{"compound": "a-SiO2 (4.1 OH/nm²)", "system": "band of the rock of CH2 bonded to C and Si (mixed with the rock of CH2 bonded to two C; one mode per cell) at the reacting site after the step O-H* + O-Si(nPr)Cl2* → (O)2Si(nPr)Cl* + HCl (earlier: Si(nPr)Cl3 binds at O-H and loses Cl as HCl), cell area 1.5 nm²", "method": "r²SCAN+rVV10", "remark": "one small patch, and a learned potential made the glass; the product may have lower forms; less sure, as it couples to atoms that were held", "band composition (share of the assigned motion) [%]": 52}